DFT results

| Compound | Space group | Case | Method | Remark | Result |
|---|---|---|---|---|---|
| LiAgGa2S4 | I-4 | - | optB88-vdW | doubtful | direction-averaged hole mass mh (harmonic mean) 0.733 m₀ |
| LaY3Zr4O14 | R-3m | - | DFT-r2SCAN | doubtful | direction-averaged hole mass mh (harmonic mean) 0.906 m₀ |
| H2P2ZrO6 | P-3 | - | r2SCAN+D3(BJ) | doubtful | direction-averaged hole mass mh (harmonic mean) 3.108 m₀ |
| Sn3S4Se2 | R3 | - | rVV10 | - | direction-averaged hole mass mh (harmonic mean) 0.662 m₀; Voigt–Reuss–Hill shear modulus 19.19 GPa; E_Hill 48.82 GPa; C11 105.9 GPa; C12 31.20 GPa |
| MgCuP | P63mc | - | SCAN+rVV10 | - | direction-averaged hole mass mh (harmonic mean) 0.251 m₀ |
| CaMgP2Se6 | R3 | - | vdW-DF-cx | - | direction-averaged hole mass mh (harmonic mean) 1.159 m₀ |
| Ca2MgS3 | P-3m1 | - | DFT-r2SCAN | - | direction-averaged hole mass mh (harmonic mean) 0.559 m₀ |
| BaZrNb2O8 | P-3m1 | - | DFT-PBEsol | doubtful | direction-averaged hole mass mh (harmonic mean) 2.994 m₀ |
| BaPbHgO2Br2 | Cm | - | MS-PBEl | doubtful | direction-averaged hole mass mh (harmonic mean) 2.046 m₀ |
| La2YIn3SeS5 | Cm | - | DFT-r2SCAN | - | direction-averaged hole mass mh (harmonic mean) 0.363 m₀; mixing energy relative to La2YIn3S6 and La2YIn3Se6 in the C2/m structure -2.035 meV per atom |
| B5P2AsBi2 | P1 | - | rSCAN | - | direction-averaged hole mass mh (harmonic mean) 0.328 m₀ |
| HgAl3GaSb4Te | Pm | - | DFT-r2SCAN | - | direction-averaged hole mass mh (harmonic mean) 0.155 m₀; mixing energy relative to HgGa4Sb4Te and HgAl4Sb4Te in the R3m structure -0.357 meV per atom |
| Ba4Zn4P2BiSbO2 | P1 | - | DFT-HSE06 | - | direction-averaged hole mass mh (harmonic mean) 0.246 m₀ |
| Al2Si2O7 | P21/c | - | MS0 | doubtful | direction-averaged hole mass mh (harmonic mean) 3.208 m₀ |
| TlInAs2P4Se12 | P1 | - | DFT-PBEsol | - | direction-averaged hole mass mh (harmonic mean) 0.537 m₀; mixing energy relative to TlAsP2Se6 and InAsP2Se6 in the P21 structure 0.186 meV per atom |
| Cu3Al2InSe6 | C2 | - | r2SCAN+D3(BJ) | - | direction-averaged hole mass mh (harmonic mean) 0.475 m₀; Voigt–Reuss–Hill shear modulus 18.14 GPa; E_Hill 45.53 GPa; highest zone-center phonon frequency of the computed cell 373.4 cm⁻¹; mixing energy relative to CuAlSe2 and CuInSe2 in the P-4m2 structure -8.516 meV per atom; Poisson's ratio (Hill) 0.255 |
| CuI | P-3m1 | sheet, 1 layer | DFT (LDA) | - | direction-averaged hole mass mh (harmonic mean) 0.617 m₀ |
| Sr3In3SnGe2H3 | R3 | - | AM05 | - | direction-averaged hole mass mh (harmonic mean) 0.356 m₀; mixing energy relative to SrInGeH and SrInSnH in the P3m1 structure 2.255 meV per atom |
| BaSrGeAs2 | P21 | - | mBEEF | - | direction-averaged hole mass mh (harmonic mean) 0.880 m₀; median photon energy of the optical transitions 3.439 eV |
| K2PbSn2Se4 | C2/m | - | DFT (LDA) | doubtful | direction-averaged hole mass mh (harmonic mean) 0.300 m₀ |
| Ga2GeTe | I-42d | - | HSEsol | - | direction-averaged hole mass mh (harmonic mean) 0.115 m₀ |
| CdNiF4 | Cmmm | - | LDA+U | doubtful | direction-averaged hole mass mh (harmonic mean) 1.458 m₀ |
| WSTe | Imm2 | atomically thin sheet, 1-layer | rVV10 | - | direction-averaged hole mass mh (harmonic mean) 0.456 m₀ |
| Cs2CdGeO4 | I-4 | - | DFT-HSE06 | doubtful | direction-averaged hole mass mh (harmonic mean) 2.921 m₀ |